Calculated properties

| formula | symmetry | system | functional | remark | result | experiment |
|---|---|---|---|---|---|---|
| barium thorium iridium oxide (Ba2ThIrO6) | Fm-3m | - | r2SCAN | - | Fermi-level DOS including spin-orbit effects 0.10 per eV per atom | - |
| bismuth magnesium titanium oxide (Bi2MgTiO6) | R3 | - | r2SCAN | - | rms thermal displacement of O atoms parallel to c at 298 K 0.087 Å; 298 K rms displacement ⟨u_⊥c²⟩^(1/2) of oxygen atoms 0.090 Å | - |
| Sn2TeSe6 | C2/m | N on Se's site, site 4i at 0.17 0 0.09 | r²SCAN+rVV10 with HSE06 band edges | - | (-/0) acceptor level above the valence band 0.01 eV; (-/0) acceptor level below the conduction band 0.58 eV | - |
| nickel scandium oxide (Ni2Sc2O7) | Fd-3m | p-type carriers | HSE06 with spin–orbit coupling | - | Seebeck coefficient α for a doping density of 1e+18/cm³ at 900 K 824 μV K⁻¹; Seebeck coefficient α for a doping density of 1e+19/cm³ at 900 K 626 μV K⁻¹; Seebeck coefficient α for a doping density of 1e+20/cm³ at 900 K 428 μV K⁻¹; Seebeck coefficient α for a doping density of 1e+21/cm³ at 900 K 231 μV K⁻¹ | - |
| ordered Ba1.5Ca0.5Si | Ibam | Si vacancy | HSE06 | further charges may be stable | (+/2+) double donor level above the valence band 0.18 eV; (+/2+) double donor level below the conduction band 0.16 eV | - |
| iron molybdenum telluride (FeMoTe2) | P3m1 | - | r²SCAN with spin–orbit coupling | - | μ_orb of Fe (spins ∥ [0.50 1 0.05]) 0.069 μ_B; μ_orb of Mo (spins ∥ [0.50 1 0.05]) 0.001 μ_B | - |
| Ti3Pt | Pm-3n | Ti 2p core level, reference: titanium, in space group 194 | r2SCAN | - | shift in binding energy -0.12 eV; core-level shift due to final-state effects 0.17 eV | - |
| ScTaFe2 intermetallic | P4/mmm | - | r2SCAN | The state that began with all its spins parallel has lost its moments, and lies 21 meV per spin above this order in r2SCAN, which is far less than parallel spins do in the model. So its spins don't follow the model, and none of these values can be relied on | mean spins by Hirshfeld partitioning (Fe) 0.99 μB | - |
| strontium nickel iridium oxide (Sr2NiIrO6) | P1 | - | r²SCAN+U | - | magnitude of the Ir quadrupole coupling constant 29.4 MHz; highest ν_NQR(Ir) 15.4 MHz | - |
| cesium iridium lead hydride (CsIrPbH6) | P3m1 | recoil-free γ-ray resonance absorption by iridium-193 | r2SCAN | - | iridium quadrupole splitting Δ -1.23 mm/s; main component V_zz of the EFG tensor at Ir -8.01 ×10²¹ V/m²; electric field gradient asymmetry η at the iridium nucleus 0.00 | - |
| VRh2Ir intermetallic | Amm2 | recoil-free γ-ray resonance absorption by iridium-193 | r2SCAN | - | iridium quadrupole splitting Δ 1.19 mm/s; main component V_zz of the EFG tensor at Ir 7.59 ×10²¹ V/m²; electric field gradient asymmetry η at the iridium nucleus 0.30 | - |
| Ca3ZnPu2N6 | C2/m | - | r²SCAN shifted to the HSE06 gap | - | calculated onset energy in excess of the band gap E_g 0.01 eV; absorption threshold for vertical transitions at α = 10 μm⁻¹ 2.62 eV; maximum theoretical PV efficiency for a 0.5-micrometer-thick absorber (direct absorption only) 10.7 % | - |
| hcp Er | - | - | r²SCAN+D4 | - | lattice parameter a 3.544 Å; cell length c 5.675 Å | a = 3.559, c = 5.587 Å (hcp) |
| Li6Ir2Ga intermetallic | R-3m | - | r2SCAN | - | magnitude of the Ir quadrupole coupling constant 141 MHz; highest ν_NQR(Ir) 70.7 MHz | - |
| film of PtTe2 on ZnO(000-1) | - | - | r2SCAN | - | interface energy 1.17 J/m2 | - |
| tetragonal TaP(001)/monoclinic HfZrO4(001) [ferroelectric hafnia (100)] | - | - | r²SCAN+rVV10 | - | interfacial dipole shift -0.14 eV | - |